Crystal  Space group  Case  Theory  Remark  Result
Ga₂Mn₂Se₅  -  nanosheet, bilayer, 180° twist, Se above subsurface Se  rVV10  -  E_vac − EF 4.2 eV
NbSe₂H  R3m, #160  -  rVV10  -  formation enthalpy -0.7 eV atom⁻¹
Ni₄Co₄N  I4/mmm, #139  1/1 SL  DFT-r2SCAN  -  theoretical Eg 0.0 eV
InCuPtZr  P4₂/mmc, #131  -  AM05  -  density of electronic states g(E) within roughly 0.4 eV on either side of the Fermi level 0.430 states/eV per atom
Ir₆WNb  P6̄m2, #187  1/1 SL  MACE-MPA-0 (machine-learned potential)  -  V/N 15 Å3/atom
Pb₂MgCaP₄  I4̄, #82  1/1 SL  TASK  -  effective mass of electrons 0.29 mₑ
ZrCeS₄  P4/mmm, #123  1/1 SL  DFT-PBEsol  -  formation enthalpy -1.6 eV atom⁻¹
Bi₂Hf  P4/nmm, #129  -  PET-MAD-S 1.6 (machine-learned potential)  -  isotropic shear modulus μ (Hill approximation) 24.64 GPa; VRH-averaged elastic modulus E 67.22 GPa; elastic stiffness c11 112.5 GPa; elastic stiffness c12 90.14 GPa; elastic stiffness c13 46.33 GPa; elastic stiffness c33 151.6 GPa
Ba₂HFI₂  P2₁/m, #11  2/2 SL  HSE06@PBE  -  theoretical Eg 4.4 eV
YCaSeS  P4/mmm, #123  1/1 SL  DFT-PBEsol  -  density of electronic states g(E) within roughly 0.4 eV on either side of the Fermi level 0.296 states/eV per atom
Rh₃Hf₂  I4/mmm, #139  -  DFT-r2SCAN  -  lattice parameter a 3.285 Å; unit-cell edge length c 15.31 Å; ρ 13.38 g/cm³; ⟨dNN⟩ 2.688 Å; average distance between Rh and its 14 nearest neighbours 2.970 Å
Hf3Zr3GeBi2  P3  2 + 2 superlattice  GAM  doubtful: it relaxed to a cell whose proportions differ from the given one's by over 8%  density of electronic states g(E) within roughly 0.4 eV on either side of the Fermi level 0.745 states/eV per atom
CoSiGe  P4/nbm  2 + 2 superlattice  DFT-r2SCAN  -  V/N 13 Å3/atom
TiHfSe₃  P2₁/m, #11  -  DFT-PBEsol  -  formation enthalpy -1.3 eV atom⁻¹
GaAgSeS  P4̄m2, #115  2/2 SL  DFT-HSE06  -  elastic stiffness c44 26.33 GPa; Poisson's ratio (Voigt–Reuss–Hill average) 0.339; longitudinal sound speed in the polycrystalline material 4.166 km s⁻¹; transverse sound velocity vt of the polycrystalline aggregate 2.056 km s⁻¹; θD^el 240.5 K
CrB-type VB  -  -  LAK  -  density of electronic states g(E) within roughly 0.4 eV on either side of the Fermi level 0.298 states/eV per atom
NiCoLa₂  P6̄m2, #187  4/4 SL  MACE-MPA-0 (machine-learned potential)  -  V/N 23 Å3/atom
PdRu  P-6m2  1 + 1 superlattice  DFT-r2SCAN  -  V/N 14 Å3/atom
Cu₂PrLaO₆  R3̄, #148  2/2 SL  SevenNet-l3i5 (machine-learned potential)  -  V/N 12 Å3/atom
Zr₆CN  P312, #149  -  DFT (LDA)  -  density of electronic states g(E) within roughly 0.4 eV on either side of the Fermi level 0.890 states/eV per atom
Nb₃Ti₃Si₂  P2₁/m, #11  2/2 SL  AM05  -  density of electronic states g(E) within roughly 0.4 eV on either side of the Fermi level 0.883 states/eV per atom
MnNi4Cu3  P4/mmm  -  DFT-r2SCAN  -  total magnetic moment per atom 0.6 μB/atom
VZn₂Se₄  I4̄, #82  -  DFT-r2SCAN  -  reflectivity at 589 nm 25.40 %; optical constant n at 589 nm 3.006; 589 nm extinction coefficient 0.266; optical constant n at 193 nm 2.114; 193 nm extinction coefficient 1.241
Pd₃Co  P6₃/mmc, #194  -  SevenNet-l3i5 (machine-learned potential)  -  formation enthalpy 0.0 eV atom⁻¹